the reaction MoCp2* → Mo(Cp)* + (Cp)* on Mo(111) was studied in harmonic transition-state theory on rev-vdW-DF2 (remark: this method missed its lab check on barriers; an adsorbate's ring lies on the surface, and has nearly left its metal), where its 200 °C forward rate constant, log10(k/s⁻¹) equals 8.2, its 300 °C forward rate constant, log10(k/s⁻¹) equals 9.1 and its 400 °C forward rate constant, log10(k/s⁻¹) equals 9.7.
Within harmonic transition-state theory on optB88-vdW//rev-vdW-DF2, the reaction H2O2* → OOH* + H* on Rh(111) precovered with 3.0 CH2CHCH2 per nm² (1.01 nm² cell) (remark: the same calculation in rev-vdW-DF2 missed its lab check on clean surfaces' barriers; may be too fast, as any rise to the separated fragments isn't counted; a reactant or product has no intact minimum) is found to have a 200 °C forward rate constant, log10(k/s⁻¹) of 9.2, a 300 °C forward rate constant, log10(k/s⁻¹) of 9.8 and a 400 °C forward rate constant, log10(k/s⁻¹) of 10.2.
the reaction Ir(MeCp)(cod)* → Ir(cod)* + (MeCp)* on Ir(111) precovered with 1.2 (MeCp) per nm² (1.61 nm² cell, cod: 1,5-cyclooctadiene) was studied in harmonic transition-state theory on rev-vdW-DF2 (remark: this method missed its lab check on clean surfaces' barriers; the path may rise further; only an estimate, as no saddle converged; may be too fast, as any rise to the separated fragments isn't counted), where its 200 °C forward rate constant, log10(k/s⁻¹) equals -0.3, its 300 °C forward rate constant, log10(k/s⁻¹) equals 1.9 and its 400 °C forward rate constant, log10(k/s⁻¹) equals 3.5.